hexagonal Hf4AuC2S (#187), neutral Kr interstitial defect (Kr_{i}), 32 atoms per supercell by DFT (r2SCAN) => density of states within about 0.4 eV of the Fermi energy 0.309 states/eV per atom